DFT results

Mo2CoNi in Pmmm, no. 47 (using the Fe2CoNi cell parameters) was studied in PW91, where its density of states within about 0.2 eV of the Fermi level equals 0.612 states/eV per atom.

Within LAK, Fe3Co in Pm-3m (on the lattice of Fe3Pt) (remark: doubtful) is found to have a mean Fermi velocity of 3.350 10⁵ m/s.

Within PBE, Hf3Ta2NbC6 in C2/m, no. 12 ((001)-plane biaxial strain: +2%, cell clamped out of plane) is found to have a mean distance to the nearest neighbour of 2.287 Å, a shortest distance from Hf to its first shell of neighbours of 2.325 Å and a longest distance from Hf to its first shell of neighbours of 2.342 Å.

In the lab, YTiO3 (GdFeO3-type perovskite, Pnma) shows a bulk modulus of 163 GPa (isothermal, from high-pressure compression). Within PET-OMat-S (machine-learned potential), YTiO3 in Pm-3m, no. 221 is found to have a bulk modulus of 179 GPa.

ZrTiGe2Si2 in C2, no. 5 (biaxially strained by +3% in the (001) plane) was studied in r2SCAN, where its longest distance from Si to its first shell of neighbours equals 3.421 Å and its strain normal to the (001) plane equals -1.126 %.

TlBiSe2 in R-3m, no. 166 (biaxially strained by -1% in the (0001) plane) was studied in SevenNet-l3i5 (machine-learned potential), where its lowest optical phonon at the zone centre (negative if imaginary) equals 38.24 cm⁻¹.

SbNbTe5 in Pm was studied in PBEsol, where its calculated smallest direct gap equals 0.546 eV.

GaAlN2 in P3m1, no. 156 was studied in PBE, where its lattice constant a equals 3.172 Å, its lattice constant c equals 20.56 Å, its density equals 4.624 g/cm³, its mean distance to the nearest neighbour equals 1.923 Å, its shortest distance from Ga to its first shell of neighbours equals 1.947 Å and its longest distance from Ga to its first shell of neighbours equals 1.986 Å.

Within MACE-MPA-0 (machine-learned potential), GeSiO4 in C2 (C2 order with 38% unlike pairs) is found to have a formation energy of -2.39 eV/atom.

SrTl in Pm-3m, no. 221 ((001)-plane biaxial strain: +2.4%, cell clamped out of plane) was studied in PBEsol (remark: without LO-TO splitting), where its highest zone-center phonon frequency equals 85 cm-1.

LaNiSi in I4_1md, no. 109 (biaxially strained by -2% in the (001) plane) was studied in MACE-MPA-0 (machine-learned potential), where its volume equals 20.2 Å³/atom.

W2Mo in P-3m1 (+3% biaxial strain in the (0001) plane) was studied in revPBE, where its density of states within about 0.2 eV of the Fermi level equals 0.515 states/eV per atom and its mean Fermi velocity equals 7.270 10⁵ m/s.